Calculated properties

Compound & Symmetry & Method & Result \\
\hline
CsHg2AsI2 & P-4m2, no. 115 & r2SCAN+rVV10 & hole effective mass in the heaviest direction 1.14 m0; energy separation to the next band at the valence band maximum 0.49 eV; minimum interband spacing to the next-higher band over near-edge electron states 1.64 eV; smallest energy separation to the next band among states near the valence band maximum 0.04 eV; magnitude of the exchange splitting of the conduction band edge 0.00 eV; energy separation between the VBM and the opposite-spin valence band edge 0.00 eV \\
BaIn2Pb2 & I4/mmm, no. 139 & r²SCAN & ΔH_f -0.4 eV atom⁻¹ \\